Calculations on the gas-phase reaction BiH2(OSiMe3) → BiH + SiMe3(OH) with ωB97M(2)//PBE0-D3(BJ) (remark: not checked against measurements; spin-orbit coupling is treated only roughly) yield a ΔH(298 K) of reaction of 12.9 kJ mol⁻¹.
Calculations on the gas-phase reaction BCl₃ + H₂O₂ → BCl₂OOH + HCl with r²SCAN-D4//ωB97X-D3(BJ) yield a molar reaction enthalpy Δ_rH at T = 298 K of -51.2 kJ mol⁻¹.